First-principles data

Task: estimate the PBEsol + harmonic transition-state theory on rescaled r2SCAN geometries and vibrations result for interstitial B diffusion in AuAl2 in Fm-3m (resting state: B_Au + kicked-out Au) (remark: not checked against measurements; the lowest interstitial has a host atom off its site, which may take a high barrier to reach; the barrier differs much at the rougher settings that chose the path; most of the impurity would be trapped at vacancies, so a measured diffusivity would be lower).
Answer: base-10 logarithm of the diffusivity D (m²/s) at 100 °C -14.5, base-10 logarithm of the diffusivity D (m²/s) at 400 °C -10.9, base-10 logarithm of the diffusivity D (m²/s) at 800 °C -9.3, Arrhenius activation energy Ea of diffusion at 400 °C 0.60 eV and log10 D0 (D0 in m²/s, T = 400 °C) -6.5

Task: estimate the r2SCAN+rVV10 result for the reaction O-InEt2* + NH3 → O-InEt(NH2)* + C2H6 (co-reactant's ligand exchange; following O-H* + InEt3 → O-InEt2* + C2H6; the grafted In is bonded to one O and one OH of the surface) on α-cristobalite SiO2(101) with 4.9 single silanols per nm² (1.63 nm² cell).
Answer: length of the newly formed In–N bond in the product 2.09 angstrom and length of the newly formed H–O bond in the product 1.03 angstrom

Q: What does rev-vdW-DF2 give for an ordered monolayer of the carboxylic acid C13H23F3O2 (R-COOH → RCOO* + H*, R = 12,12,12-trifluorododecyl, H* on a surface anion) on bare AlN(10-10) (3.24 molecules per nm², 1 per cell)?
A: The number of gauche torsions along the tails, Ng is 0 per cell, the average number of bonds formed with the substrate is 2 per molecule and the average O–Al bond length (molecule–surface) is 1.89 angstrom.

Task: estimate the HSE06 hybrid DFT result for F on O's site next to Ga on Mg's site in MgO in Fm-3m (charge +1, spin 1/2, about C4v symmetry, nucleus: F with 5 Mg at 1.95 to 2.21 Å, part of the defect, 2.55 Å from the atom with the most spin) (remark: this charge is never the stable one).
Answer: spin density integrated over the atom's Voronoi cell 0.092 electrons, s-projected spin magnetization within the atom's PAW sphere 0.010 electrons and p-projected spin magnetization within the atom's PAW sphere 0.029 electrons

Task: estimate the r2SCAN with half a core hole result for an O atom (neighbours Zn at 1.86 Å (which has 4 O), Ga at 1.89 Å (5 O), Ga at 1.92 Å (5 O)) in amorphous ternary oxide containing gallium and zinc in a mole ratio of 2 to 1 (pristine structure from quench run 5, 1 eV line broadening, absolute energy scale set by the measured peak of ZnO) (remark: such values missed their lab check; a learned potential made the glass).
Answer: photon energy at which the O K-edge absorption cross section first reaches 0.25 Mb 532.58 eV, intensity-weighted mean energy of the O K-edge absorption (528–548 eV) 539.20 eV, O K-edge XAS peak position (1st of 3 peaks) 535.0 eV, E_peak (O K-edge XAS, 2nd of 3 peaks) 537.5 eV and E_peak (O K-edge absorption, peak 3 of 3) 544.2 eV

Task: estimate the LAK on r2SCAN geometries result for an O atom (bonded to 2 In and 2 Zn at 1.97 to 2.23 Å) in amorphous ternary oxide containing indium and zinc in a mole ratio of 2 to 1 (pristine, quenched model 6) (remark: such values missed their lab check; a learned potential made the glass).
Answer: oxygen-17 quadrupolar coupling C_Q 1.76 MHz

Q: What does TASK on r2SCAN+rVV10 geometries give for the short-circuited TiN(111)/Pca2_1-HfO2(001)/TiN(111) heterostructure with each electrode terminated by its Ti plane (8 cation planes thick, rock-salt TiN strained to fit the film, abrupt single-domain model, polarization counted from cubic fluorite, with 1/2 O added for each outermost cation at its top interface, polarized away from the top interface) (remark: not checked against measurements)?
A: The electric field in the film perpendicular to the interfaces (positive in the polarisation direction) is 2.0 MV/cm.

Q: What does HSE06 ΔSCF on r2SCAN geometries give for an In atom (with a share of the trapped electrons; neighbours O at 2.13, 2.13, 2.18 and 2.54 Å; nearest metal Ga at 2.62 Å; 1.84 Å from the defect) at an O vacancy holding one H (charge -1; as H on metal; the missing O was bonded to 1 In and 2 Ga; nearest metals Ga at 1.7 Å, In at 1.8 Å, Ga at 2.1 Å, Ga at 3.0 Å and Ga at 3.5 Å) in amorphous 2:3:1 indium-gallium-zinc oxide (remark: not checked against measurements; a learned potential made the glass; the structure isn't a minimum in HSE06; metals trap two of the electrons, and in HSE06 such forms are almost never as stable as charge +1; includes a lasting rearrangement of the glass; without the cell's charged background, about 0.2 eV higher per unit of positive charge)?
A: The In 3d binding energy relative to the average for indium in the defect-free film is -0.45 eV.

Task: estimate the LAK ΔSCF on r2SCAN geometries result for an In atom (with a share of the trapped electrons; neighbours O at 2.13, 2.19, 2.21 and 2.39 Å; nearest metal Ga at 2.86 Å; 1.9 Å from the defect) at an O vacancy (charge 0; the missing O was bonded to 2 In and 1 Ga; nearest metals Ga at 1.6 Å, In at 1.9 Å, In at 2.6 Å, Ga at 3.1 Å and In at 3.6 Å) in amorphous In-Ga oxide (In:Ga = 2:1) (remark: not checked against measurements; a learned potential made the glass).
Answer: In 3d binding energy relative to the average for indium in the defect-free film -0.14 eV

Task: estimate the r2SCAN meta-GGA result for an O atom (bonded to 1 In, 1 Ga and 1 Zn; to 1 In, 1 Ga and 2 Zn without the defect; 3.36 Å from the defect) at interstitial H (charge -1; as H on metal; nearest metals Zn at 1.6 Å, Ga at 1.8 Å, Zn at 2.9 Å, Ga at 3.0 Å and Ga at 3.3 Å) in amorphous 1:1:2 indium-gallium-zinc oxide (remark: such values missed their lab check; a learned potential made the glass; usually not the lowest form at this charge; includes a lasting rearrangement of the glass).
Answer: oxygen-17 quadrupolar coupling C_Q 4.13 MHz and EFG asymmetry parameter η 0.36

Q: What does HISS give for an N vacancy with added F near the interface of Al2SiO5 on GaN(0001) (1.5 Å into the GaN from interface 1, the Ga face, (0001), of GaN against Al2SiO5) (remark: one site in one model; shallow levels aren't counted; its depth differs with its charge)?
A: The preferred charge state in the p-type limit (Fermi level at the GaN VBM) is 2 e and the equilibrium charge state with EF at the conduction band edge of GaN is 0.00 e.

Q: What does HISS give for a silicon vacancy close to the interface between a SiO2 overlayer and 4H-SiC(1-100) (in 4H-SiC, d = 1.9 Å from interface 1, site CN = 4 (C)) (remark: one site in one model; the same calculation in HSE06 missed its lab check)?
A: The trap energy ET − EV for the -2/-3 transition, with EV of 4H-SiC is 3.48 eV.

Task: estimate the r2SCAN+rVV10 result for the etch step (*Ge)GeF3 + HCl(g) → *GeH + GeClF3(g) (HCl breaking the last Ge-Ge back bond; once the site has reacted with 2 F2) on Ge(100)-(2×1):F with one F per dimer atom (1.28 nm² supercell) (remark: this method missed its lab check on barriers; may include the relief of strain in an etched pit; other bonds change too).
Answer: E(TS) − E(adsorbed products) 0.48 eV

Q: What does HSE06 hybrid DFT give for Si on Hf's site next to Si on Hf's site in monoclinic HfO2 in P21/c (charge +1, spin 1/2, about C1 symmetry, nucleus: O with 1 Si at 1.75 Å and 2 Hf at 2.27 to 2.59 Å, with the most spin)?
A: The ¹⁷O principal hyperfine coupling constant (smallest in magnitude) is 25.3 MHz, the ¹⁷O HFC principal value Aii (second largest in magnitude) is 25.6 MHz, the oxygen-17 hyperfine interaction tensor eigenvalue farthest from zero is -226 MHz and the core-polarisation term of the isotropic ¹⁷O HFCC is 72.0 MHz.

Q: What does r2SCAN + harmonic transition-state theory give for a-La2O3/a-SiO2 interface with a nearby oxygen vacancy (1.2 Å into the amorphous SiO2 from interface 1, total charge 0, reaction: Si-Si + H2O → Si-OH + H-Si) (remark: one path at one site in one model; a route with other bond changes is lower; only H's modes are counted; no tunnelling; not checked against measurements)?
A: The kH/kD for the reverse reaction at 125 °C is 2.2 and the kH/kD for the reverse reaction at 400 °C is 1.7.

Task: estimate the r2SCAN+rVV10 result for the removal of one surface atom as InF(g) on F/InP(110) with 20.4 F atoms nm⁻² adsorbed on the originally clean surface (surface unit cell of 1.47 nm²) (remark: not checked against measurements; a rebuilt layer, which a real surface needn't reach; an upper bound).
Answer: removal energy at the easiest site found, with any ligands taken from the surface 4.29 eV

Q: What does rev-vdW-DF2 give for adsorbed Al(Me-amd)(C2H5)2 on the aluminum-terminated (100) face of NiAl (Me-amd: N,N'-dimethylacetamidinate) (remark: this method missed its lab check on binding energies; a bond is so stretched that an adsorbate may be little more than its pieces)?
A: The harmonic Gibbs free energy of adsorption at 10 Pa and 200 °C is -1.43 eV, the harmonic Gibbs free energy of adsorption at 10 Pa and 300 °C is -1.05 eV and the harmonic Gibbs free energy of adsorption at 10 Pa and 400 °C is -0.67 eV.

Task: estimate the r2SCAN+rVV10 result for the reaction Si-C + H2S → Si-SH + H-C of one molecule with one Si-C bond in a-SiC:H with 42 at.% H (modeled as Si40C44H60) (representative Si–C bond of 1.9 Å, attacked Si 4-coordinated by C, leaving C bonded to 2 H and 2 Si at 106°, 108° and 109° to the bond, transition state) (remark: the glass is a bond-switching model; other bonds change too; the highest of 2 saddles).
Answer: q_Bader(attacked Si) 2.46 e, Bader charge of the leaving carbon -0.73 e, q_Bader(S of the molecule) -0.49 e and AIM charge on the hydrogen atom being transferred 0.06 e

Task: estimate the GGA-PBEsol result for beryllium and silicon co-doped zinc blende GaN, 12.5 at.% Be and 12.5 at.% Si on the cation sublattice (no applied stress, one SQS realization with cell contents Ga36Be6Si6N48) (remark: not checked against measurements).
Answer: E − Ewz -18.2 meV per formula unit

Q: What does RPBE ΔSCF on r2SCAN+rVV10 geometries give for a C atom (in C5H5Co; bonded to H, 2 C and Co; one of 5 alike) of the adsorbed product of the step CoCp2 → Co(C5H5)* + C5H5* on adsorbate-free Mo(110) (adsorbed at a surface density of 0.89 × 10¹⁴ per cm²) (remark: its lab check passed, but had no case like this; the product may have lower forms)?
A: The EB(C 1s) (EF = 0, calibrated to one experimental line) is 284.55 eV.

Q: What does rev-vdW-DF2 give for a single Os adatom on bare tetragonal W2N(001), of the β-Mo2N type (remark: the same calculation in r2SCAN+rVV10 missed its lab check on barriers; the adatom is metastable, as it's lower once it enters or rearranges the surface; the surface is metastable, as it has a lower form)?
A: The adatom migration barrier for hopping in the most favourable direction is 1.444 eV.

Task: estimate the r2SCAN+rVV10 result for the Sb_3 cluster on a 1T-PtSe2 monolayer (lowest-energy flat-lying configuration).
Answer: closest Sb···Sb contact within the cluster 2.73 angstrom, d_min(Se_surf) 2.83 angstrom, Σq_Bader over the cluster atoms 0.34 e, net spin magnetization of the cluster by Hirshfeld partitioning 0.4 Bohr magnetons and cluster–support adhesion energy, E_adh (gas-phase cluster fixed in the adsorbed geometry as reference, positive for binding) 0.93 eV

Q: What does optB88-vdW//rev-vdW-DF2 give for the reaction RhCl(CO)2* → Rh(CO)2* + Cl* on Rh(211) precovered with 11.2 H per nm² (1.07 nm² cell) (remark: the same calculation in rev-vdW-DF2 missed its lab check on clean surfaces' barriers; the barrier may be too high, as the path starts above the reactants' lowest state; any barrier to entering the layer is left out)?
A: The transition-state energy relative to the gas-phase reactant is -3.19 eV.

Task: estimate the r2SCAN meta-GGA result for a pair made of Si at the Zr position and Ta at the Zr position in baddeleyite (ZrO2) (charge state -1).
Answer: mean QTAIM charge q(O) of 2 atoms 1.5 Å from the centre of the defect -1.27 e, QTAIM charge of a single O atom 2.2 Å away from the defect centre -1.45 e, QTAIM charge of a single O atom 2.7 Å away from the defect centre -1.27 e, QTAIM charge of a single Zr atom 2.8 Å away from the defect centre 2.64 e, QTAIM charge of a single O atom 2.9 Å away from the defect centre -1.33 e and QTAIM charge of a single O atom 3.0 Å away from the defect centre -1.34 e